First-principles data

## TaBO4 (space group I41/a)
DFT-HSE06 results
calculated least direct gap: 4.92 eV